Within HSE, HfCd (P4/nmm) (r2SCAN structure) is found to have a ⟨vF⟩ of 7.82 ×10⁵ m/s.